We ran harmonic transition-state theory on RPBE//rev-vdW-DF2 on Ru(CO)5* → Ru(CO)4* + CO* on Ru(0001) precovered with 10.1 O atoms/nm² (in-plane cell area 1.59 nm²) (remark: may be too fast, as any rise to the separated fragments isn't counted) and found that its common logarithm of the reaction probability per surface collision from the gas phase at 300 °C, layer blocking not included is -7.9. We ran harmonic transition-state theory on RPBE//rev-vdW-DF2 on the dissociation of adsorbed SiCl4 into adsorbed SiCl3 and adsorbed Cl on the Si-terminated (10-12) surface of NbSi2 precovered with 9.1 Cl per nm² (in-plane cell area 1.53 nm²) (remark: the layer has a lower arrangement that the search missed; the barrier may be too high, as the path starts above the reactants' lowest state; the surface itself rearranges; counts from the reactant's rearranged layer; the top may be too high, as its layer is in a higher form than the reactant's; the search may have missed a lower arrangement of the layer; may include a further rebuilding of the surface; the barrier may be too low, as DFT didn't follow the whole path; may be too fast, as any rise to the separated fragments isn't counted) and found that its common logarithm of the reaction probability per surface collision from the gas phase at 300 °C, layer blocking not included is -30.3. We ran harmonic transition-state theory on optB88-vdW//rev-vdW-DF2 on the dissociation of adsorbed SiH3N(CH3)2 into adsorbed N(CH3)2 and SiH3 on Si-terminated TaSi2(10-12) with 7.9 preadsorbed Cl atoms per nm² (in-plane cell area 1.53 nm²) (remark: the same calculation in rev-vdW-DF2 missed its lab check on clean surfaces' barriers; the layer has a lower arrangement that the search missed; the surface itself rearranges; the layer rearranges into a higher form than its reference, and a lower one may exist; may include a further rebuilding of the surface; any barrier to entering the layer is left out; may be too fast, as any rise to the separated fragments isn't counted) and found that its common logarithm of the reaction probability per surface collision from the gas phase at 300 °C, layer blocking not included is -7.1. When the reaction TiCl4* → TiCl3* + Cl* on Al-terminated Al3Ti(110) precovered with 17.1 H per nm² (1.4 nm² cell) is calculated with harmonic transition-state theory on rev-vdW-DF2 (remark: this method missed its lab check on clean surfaces' barriers; the search may have missed a lower arrangement of the layer; may be too fast, as any rise to the separated fragments isn't counted), the common logarithm of the reaction probability per surface collision from the gas phase at 300 °C, layer blocking not included is 0.0. We ran harmonic transition-state theory on r2SCAN+rVV10//rev-vdW-DF2 on the reaction SiH3N(CH3)2* → N(CH3)2* + SiH3* on Ru/Si-terminated CsCl-type RuSi(110) precovered with 12.3 F per nm² (in-plane cell area 0.97 nm²) (remark: the same calculation in rev-vdW-DF2 missed its lab check on clean surfaces' barriers; the layer has a lower arrangement that the search missed; the surface itself rearranges; counts from the reactant's rearranged layer; the top may be too high, as its layer is in a higher form than the reactant's; may include a further rebuilding of the surface; only an estimate, as no saddle converged; may be too fast, as any rise to the separated fragments isn't counted) and found that its common logarithm of the reaction probability per surface collision from the gas phase at 300 °C, layer blocking not included is -50.6. We ran harmonic transition-state theory on r2SCAN+rVV10//rev-vdW-DF2 on the dissociation of adsorbed H2O into adsorbed OH and H on Mo(110) at an EtCp precoverage of 2.3 nm⁻² (in-plane cell area 1.75 nm²) (remark: the same calculation in rev-vdW-DF2 missed its lab check on clean surfaces' barriers; any barrier to entering the layer is left out) and found that its common logarithm of the reaction probability per surface collision from the gas phase at 300 °C, layer blocking not included is -0.1. When the reaction SiH3N(CH3)2* → SiH2N(CH3)2* + H* on Si-terminated C54-TiSi2(111) precovered with 3.9 (Cp) per nm² (in-plane cell area 1.82 nm²) is calculated with harmonic transition-state theory on optB88-vdW//rev-vdW-DF2 (remark: the same calculation in rev-vdW-DF2 missed its lab check on clean surfaces' barriers; the layer has a lower arrangement that the search missed; getting through the layer probably has a higher barrier; may be too fast, as any rise to the separated fragments isn't counted), the common logarithm of the reaction probability per surface collision from the gas phase at 300 °C, layer blocking not included is -8.3. We ran harmonic transition-state theory on r2SCAN+rVV10//rev-vdW-DF2 on the reaction Ru(C6H6)(chd)* → Ru(cyclo[CH2CHCHCHCHCH])(C6H6)* + H* on Al-terminated RuAl(100) precovered with 16.1 H per nm² (1.61 nm² cell, chd: 1,3-cyclohexadiene) (remark: the same calculation in rev-vdW-DF2 missed its lab check on clean surfaces' barriers; any barrier to entering the layer is left out; DFT didn't follow the whole path; may be too fast, as any rise to the separated fragments isn't counted) and found that its common logarithm of the reaction probability per surface collision from the gas phase at 300 °C, layer blocking not included is -5.6. We ran harmonic transition-state theory on r2SCAN+rVV10//rev-vdW-DF2 on the SiH3N(CH3)2* → N(CH3)2* + SiH3* step on Si-terminated tetragonal-phase MoSi2(112) at a C6H6 pre-coverage of 1.8 nm⁻² (in-plane cell area 1.65 nm²) (remark: the same calculation in rev-vdW-DF2 missed its lab check on clean surfaces' barriers; the barrier may be too high, as the path starts above the reactants' lowest state; the surface itself rearranges; any barrier to entering the layer is left out; may be too fast, as any rise to the separated fragments isn't counted) and found that its common logarithm of the reaction probability per surface collision from the gas phase at 300 °C, layer blocking not included is -8.2. When the reaction Ni(dmap)2* → Ni(CH3N(CH3)CH2C(CH3)O)(dmap)* + H* on Al/Ni-terminated NiAl(110) precovered with 1.8 CH3CH(CH2)CH3 per nm² (1.64 nm² cell, dmap: 1-dimethylamino-2-propoxide) is calculated with harmonic transition-state theory on r2SCAN+rVV10//rev-vdW-DF2 (remark: the same calculation in rev-vdW-DF2 missed its lab check on clean surfaces' barriers; the barrier may be far too high, as the path may not begin at the reactant's lowest pose; any barrier to entering the layer is left out; may be too fast, as any rise to the separated fragments isn't counted), the common logarithm of the reaction probability per surface collision from the gas phase at 300 °C, layer blocking not included is 0.0. When the elementary step SiH3N(CH3)2* → SiH2N(CH3)2* + H* on the Pt-precovered (17.7 per nm²) Si-terminated PtSi(011) surface, axes b < a < c (in-plane cell area 1.58 nm²) is calculated with harmonic transition-state theory on rev-vdW-DF2 (remark: this method missed its lab check on clean surfaces' barriers; the saddle has no imaginary mode on a rigid slab; may be too fast, as any rise to the separated fragments isn't counted), the log10 of the reaction probability per incident gas molecule at 300 °C is 0.0. We ran harmonic transition-state theory on r2SCAN+rVV10//rev-vdW-DF2 on the H2* → 2H* step on Rh(111) precovered with methylcyclopentadienyl (MeCp) at 2.5 per nm² (in-plane cell area 1.57 nm²) (remark: the same calculation in rev-vdW-DF2 missed its lab check on clean surfaces' barriers; any barrier to entering the layer is left out; no saddle, as the path falls straight to the products; the slab's lower magnetic state isn't used) and found that its common logarithm of the reaction probability per surface collision from the gas phase at 300 °C, layer blocking not included is -0.1.